formula & symmetry & functional & remark & result \\
\hline
AuAg2Zn & I-4m2 & HSEsol & - & theoretical bandgap 0.00 eV \\
distrontium germanide & Fm$\bar{3}$m, cubic & GGA-PBEsol & doubtful: the gap is so narrow that the bands may be inverted & m$_{h}$* (harmonic average over directions) 0.486 m0 \\